Calculated properties

Q: What does PET-OMat-S (machine-learned potential) give for In2O3 (Pbcn) (+1.5% biaxial strain in the (010) plane)?
A: The ΔE vs. the undeformed cell is 4.647 meV atom⁻¹ and the half-trace of the in-plane stress tensor (compression negative) is 3.747 GPa.

Task: estimate the r2SCAN+rVV10 result for HfTi$_4$S$_{10}$ (C2/m, no. 12) (-0.8% (001) biaxial strain).
Answer: ΔE vs. the undeformed cell 0.923 meV atom⁻¹ and half-trace of the in-plane stress tensor (compression negative) -0.933 GPa

Q: What does GGA-PBEsol give for Ge$_3$Si (Pmma, no. 51) (+3% biaxial (010) strain at constant perpendicular cell length)?
A: The ΔE vs. the undeformed cell is 20.25 meV atom⁻¹ and the half-trace of the in-plane stress tensor (compression negative) is 4.777 GPa.

Task: estimate the r2SCAN+D3(BJ) result for β-gallium(II) sulfide (-2.25% axial strain in the [0001] direction).
Answer: ΔE vs. the undeformed cell 1.318 meV atom⁻¹ and axial stress under uniaxial loading (tensile positive) -0.761 GPa

Q: What does SCAN+rVV10 give for ScGaAlN$_3$ (Imm2, no. 44) (+0.75% axial strain in the [010] direction)?
A: The ΔE vs. the undeformed cell is 0.495 meV atom⁻¹ and the axial stress under uniaxial loading (tensile positive) is 2.170 GPa.

Q: What does PET-MAD-S 1.6 (machine-learned potential) give for calcite-type gallium borate (ε = +1.6% along [0001], all other strain components zero)?
A: The ΔE vs. the undeformed cell is 1.936 meV atom⁻¹ and the axial stress under uniaxial loading (tensile positive) is 4.426 GPa.

Q: What does PET-MAD-S 1.6 (machine-learned potential) give for MgCdHg$_3$S$_5$ (R3m, no. 160) (-1.5% (10$\bar{1}$0) biaxial strain)?
A: The ΔE vs. the undeformed cell is 2.121 meV atom⁻¹ and the half-trace of the in-plane stress tensor (compression negative) is -0.940 GPa.

Q: What does LDA give for Mg$_4$STe$_3$ (Cm, no. 8) (-1% (001) biaxial strain)?
A: The ΔE vs. the undeformed cell is 0.904 meV atom⁻¹ and the half-trace of the in-plane stress tensor (compression negative) is -0.486 GPa.

Q: What does vdW-DF-cx give for Tl$_2$Pb$_2$S$_3$ (C2/m, no. 12) (+2% biaxial (001) strain at constant perpendicular cell length)?
A: The ΔE vs. the undeformed cell is 6.120 meV atom⁻¹ and the half-trace of the in-plane stress tensor (compression negative) is 1.639 GPa.

Task: estimate the GGA-PBEsol result for AlInO$_2$ (I4mm, no. 107) (+1% axial strain in the [110] direction).
Answer: ΔE vs. the undeformed cell 1.289 meV atom⁻¹ and axial stress under uniaxial loading (tensile positive) 2.646 GPa

Q: What does PET-OMat-S (machine-learned potential) give for silicon-III (-2% (001) biaxial strain)?
A: The ΔE vs. the undeformed cell is 8.317 meV atom⁻¹ and the half-trace of the in-plane stress tensor (compression negative) is -3.791 GPa.

Q: What does r2SCAN+D3(BJ) give for Al$_2$Se$_5$ (C2/m, no. 12) (-3% axial strain in the [010] direction)?
A: The ΔE vs. the undeformed cell is 6.920 meV atom⁻¹ and the axial stress under uniaxial loading (tensile positive) is -3.023 GPa.

Q: What does HSE06 give for In$_4$NPAs$_2$ (P3m1, no. 156) (-1.5% (10$\bar{1}$0) biaxial strain)?
A: The ΔE vs. the undeformed cell is 4.126 meV atom⁻¹ and the half-trace of the in-plane stress tensor (compression negative) is -1.847 GPa.

Q: What does GGA-PBEsol give for GaAl$_3$N$_4$ (P3m1, no. 156) (-1.2% axial strain in the [0001] direction)?
A: The ΔE vs. the undeformed cell is 1.602 meV atom⁻¹ and the axial stress under uniaxial loading (tensile positive) is -3.860 GPa.

Task: estimate the MACE-MPA-0 (machine-learned potential) result for scandium dioxide (P$\bar{1}$, no. 2) (+1% axial strain in the [001] direction).
Answer: ΔE vs. the undeformed cell 0.290 meV atom⁻¹ and axial stress under uniaxial loading (tensile positive) 0.834 GPa

Q: What does r²SCAN give for tetragonal hafnium oxide (+3% axial strain in the [001] direction)?
A: The ΔE vs. the undeformed cell is 8.231 meV atom⁻¹ and the axial stress under uniaxial loading (tensile positive) is 7.990 GPa.